RPBE//rev-vdW-DF2 predicts that the reaction Mo((CH3)3CN)2(N(CH3)2)2* → Mo((CH3)3CN)2(N(CH3)2)* + N(CH3)2* on Si-terminated tetragonal MoSi2(112) precovered with 19.4 Mo per nm² (1.65 nm² of surface per periodic cell) (remark: no saddle, as the path falls straight to the products; the top lies below the separated reactants or products) has a maximum energy along the proposed reaction path, relative to the gas-phase reactant of -1.80 eV.

r2SCAN gives an O atom (bonded to 3 Ga; 3.19 Å from the defect) at an O vacancy (charge 0; the missing O was bonded to 1 In, 2 Ga and 1 Zn; nearest metals Ga at 1.5 Å, Zn at 1.8 Å, In at 2.3 Å, Ga at 2.8 Å and Zn at 3.1 Å) in a-In–Ga–Zn–O with cation ratio In:Ga:Zn = 1:4:1 (remark: not checked against measurements; a learned potential made the glass; with the core hole its sign may differ) an initial-state O 1s binding energy relative to the average for oxygen in the defect-free film of 0.41 eV and an O 1s binding energy shift without final-state effects, relative to the same atom in the absence of the defect of 0.07 eV.